DFT results

compound  symmetry  method  result
CaY  Pm-3m, No. 221  DFT-PBE  density ρ 2.99 g/cm3; decomposition energy (negative if stable) 170 meV atom⁻¹; E_coh per atom 2.88 eV per atom; total DOS at the Fermi energy 1.80 per eV per atom
F2OZr  C2/m, No. 12  DFT-PBE  density ρ 4.52 g/cm3; decomposition energy (negative if stable) -14 meV atom⁻¹; E_coh per atom 6.52 eV per atom
Cl6NiV  R-3, No. 148  r2SCAN+rVV10  density ρ 3.34 g/cm3; E_coh per atom 3.47 eV per atom
Br7Mn3  P-1, No. 2  r2SCAN+U+rVV10  density ρ 4.41 g/cm3; decomposition energy (negative if stable) 68 meV atom⁻¹; total DOS at the Fermi energy 0.19 per eV per atom
H6InKRb2  Fm-3m, No. 225  DFT (r2SCAN)  density ρ 3.04 g/cm3; decomposition energy (negative if stable) 28 meV atom⁻¹; E_coh per atom 2.05 eV per atom
FIn  P4/nmm, No. 129  r2SCAN+U  density ρ 5.62 g/cm3
Li2MnTe2  P-42m, No. 111  DFT (r2SCAN)  density ρ 4.08 g/cm3; E_coh per atom 3.05 eV per atom
KMnP  P4/nmm  r2SCAN+rVV10  density ρ 3.11 g/cm3; decomposition energy (negative if stable) -137 meV atom⁻¹; E_coh per atom 3.34 eV per atom
Li2Na  P63/mmc, No. 194  DFT (r2SCAN)  density ρ 0.75 g/cm3; decomposition energy (negative if stable) 38 meV atom⁻¹; E_coh per atom 1.37 eV per atom; total DOS at the Fermi energy 0.43 per eV per atom
CsNO2W  Pbcm, No. 57  DFT (r2SCAN)  density ρ 5.66 g/cm3; decomposition energy (negative if stable) 21 meV atom⁻¹; E_coh per atom 5.61 eV per atom
P2Pd15  R-3, No. 148  DFT (r2SCAN)  density ρ 10.83 g/cm3; decomposition energy (negative if stable) 3 meV atom⁻¹; E_coh per atom 4.29 eV per atom; total DOS at the Fermi energy 0.35 per eV per atom
Sr2Mn3As2O2  I4/mmm  DFT (r2SCAN)  density ρ 5.45 g/cm3; decomposition energy (negative if stable) -51 meV atom⁻¹; E_coh per atom 4.41 eV per atom; total DOS at the Fermi energy 0.27 per eV per atom